bare Ru(0001) as against amorphous Al2O3 with 7.2 × 10¹⁴ OH/cm², initial uptake of tricarbonyl(trimethylenemethane)ruthenium with no inhibitor, precursor pressure at the surface 10 Pa; transition-state theory on optB88-vdW//r²SCAN+rVV10 (no better than guessing on published processes) (remark: r2SCAN+rVV10 missed its lab check on sticking probabilities; first steps on ideal surfaces, not a film's selectivity; one patch of a glass that a learned potential made; the limits are for a further step that takes 1 s or no time; the slab has a lower form; this approach missed its lab check on selectivity; uptake on Ru(0001) may be too high); lower limit of log10 of the uptake-rate ratio Ru(0001)/Al2O3 at 150 °C: 6.6; lower limit of log10 of the uptake-rate ratio Ru(0001)/Al2O3 at 250 °C: 6.4; lower limit of log10 of the uptake-rate ratio Ru(0001)/Al2O3 at 350 °C: 6.3; upper bound of log_10(r_Ru(0001)/r_Al2O3), r = uptake rate, at 150 °C: 9.9; upper bound of log_10(r_Ru(0001)/r_Al2O3), r = uptake rate, at 250 °C: 9.1; upper bound of log_10(r_Ru(0001)/r_Al2O3), r = uptake rate, at 350 °C: 9.5